Calculated properties

amorphous HfO2 surface with an OH density of 6.7 nm⁻², full inhibitor layer of butylphosphonic acid (bound by BuPO3H2 + OH* → PC4H10O3* + H2O), 1.19 nm² periodic slab, molecular surface concentration 3.3 nm⁻²; rev-vdW-DF2//r2SCAN+rVV10 (remark: r2SCAN+rVV10 missed its lab check on layers' densities and losses; one patch of a glass that a learned potential made; sensitive to the site; some protons have moved); mean per-molecule reaction energy (ΔE): -1.60 eV; ΔE for re-adding the most weakly bound molecule to the layer: -1.25 eV
amorphous SiO2 surface with an OH density of 4.1 nm⁻², full inhibitor layer of (dimethylamino)dimethyl(octyl)silane (bound by SiMe2(nOct)(NMe2) + H* → SiC10H23* + C2H7N), 1.45 nm² periodic slab, molecular surface concentration 2.8 nm⁻²; rev-vdW-DF2//r2SCAN+rVV10 (remark: r2SCAN+rVV10 missed its lab check on layers' densities and losses; one patch of a glass that a learned potential made; the slab has a lower form); mean per-molecule reaction energy (ΔE): -1.15 eV; ΔE for re-adding the most weakly bound molecule to the layer: -1.30 eV
bare (110) face of molybdenum, full inhibitor layer of HCOOH (bound by HCOOH → CHO2* + ½ H2), 1.54 nm² periodic slab, molecular surface concentration 7.2 nm⁻²; optB88-vdW//r2SCAN+rVV10 (remark: r2SCAN+rVV10 missed its lab check on layers' densities and losses; the full layer is bonded otherwise than a lone molecule); mean per-molecule reaction energy (ΔE): -2.16 eV; ΔE for re-adding the most weakly bound molecule to the layer: -2.11 eV
bare (110) face of tungsten, full inhibitor layer of diethyl disulfide (bound by Et2S2 → 2 C2H5S*), 1.48 nm² periodic slab, molecular surface concentration 2.7 nm⁻²; rev-vdW-DF2//r2SCAN+rVV10 (remark: r2SCAN+rVV10 missed its lab check on layers' densities and losses); mean per-molecule reaction energy (ΔE): -4.66 eV; ΔE for re-adding the most weakly bound molecule to the layer: -4.05 eV